{"compound": "(-111) surface of HfF4", "system": "reaction Hf(acac)4* → Hf vacancy + Hf(acac)4(g) at a top Hf atom (originally bonded to 6 F), 1.78 nm² supercell", "method": "RPBE//r2SCAN+rVV10", "remark": "not checked against measurements; a state may be metastable; crowded by its periodic images", "desorption energy of the etch product [eV]": -2.06}